First-principles data

* ZrCl4 (P2/c): r2SCAN+rVV10 net moment 0.00 μB/atom
* Y2GaGe2 (Immm): r²SCAN net moment 0.00 μB/atom
* C14 HfMn2 (P63/mmc): GGA-PBE net moment 0.39 μB/atom
* cubic LiTiS2: GGA-PBE net moment 0.06 μB/atom
* CaLaReC2 (Pnma): r²SCAN net moment 0.00 μB/atom
* RaBaPo2Te2 (C2): r2SCAN+rVV10 net moment 0.00 μB/atom
* inverse spinel FeGa2O4 (Imma): r2SCAN+rVV10 net moment 0.00 μB/atom
* NbN (I4/m): r²SCAN net moment 0.00 μB/atom
* ScAl3N4 (Pm): r²SCAN net moment 0.00 μB/atom
* Si2B2O7 (Cm): r²SCAN net moment 0.00 μB/atom
* K6VSbTe3 (P63mc): r²SCAN (remark: the magnetic order is undecided) net moment 0.18 μB/atom
* LiZn2InSe4 (I-42m): r²SCAN net moment 0.00 μB/atom
* FeO2H (P2/c): r2SCAN+rVV10 net moment 0.00 μB/atom
* LaZnSb2 (P4/nmm): r²SCAN net moment 0.00 μB/atom
* RbLi2YF6 (Pmma): r²SCAN net moment 0.00 μB/atom
* CrSbO3 (Pnma): r2SCAN+U net moment 0.00 μB/atom
* (H3O)Cs2HSeO4(SeO4)·H2O (P1): r²SCAN net moment 0.00 μB/atom
* AgBi2FeS5 (P2/m): r²SCAN net moment 0.00 μB/atom
* Ho5Tl3 (I4/mcm): r²SCAN (remark: 4f moments left out) net moment 0.14 μB/atom
* β-LaS2: r²SCAN net moment 0.00 μB/atom
* Li2CrMn3As3 (C2/m): r²SCAN net moment 0.00 μB/atom
* Y2Bi2Te3 (R-3m): r2SCAN+rVV10 net moment 0.00 μB/atom
* RbPbBr3 (P-1): r2SCAN+rVV10 net moment 0.00 μB/atom
* Rb3YCl6 (P21/c): HSE net moment 0.00 μB/atom
* Tl4CdTe3 (I4/mcm): r²SCAN net moment 0.00 μB/atom
* CuAu3S2 (R-3m): r2SCAN+rVV10 net moment 0.00 μB/atom
* Tl2PbBr6 (Fm-3m): HSEsol net moment 0.00 μB/atom
* Na3Ni3MnO8 (C2/m): r2SCAN+U (remark: the magnetic order is undecided) net moment 0.40 μB/atom
* KLiCdTe2 (I-4m2): r2SCAN+rVV10 net moment 0.00 μB/atom
* tetragonal BiOI: r2SCANh net moment 0.00 μB/atom
* Li4ZnS3 (P3m1): r²SCAN net moment 0.00 μB/atom
* stannite Cu2ZnGeTe4: HSEsol net moment 0.00 μB/atom